1. CoNi2O24P6Ti3 (P1, no. 1): r2SCAN+U bulk modulus B 141 GPa
2. BaCa2P2 (P-3m1, no. 164): r2SCAN+rVV10 bulk modulus B 44 GPa